Crystal & Symmetry & Functional & Offset of the lowest direct gap above the band gap computed with DD-r²SCANH [eV] \\
\hline
Au1 K1 Te2 & P4/mbm & DD-r2SCANH with spin-orbit coupling & 0.31 \\
layered CoLiO2 & - & DD-r2SCANH & 0.08 \\
Ga2 Ge1 N4 Zn1 & I-4 & DD-r2SCANH with spin-orbit coupling & 0.00 \\
Ag1 F1 Pb1 S1 & P4bm & DD-r2SCANH with spin-orbit coupling & 0.08 \\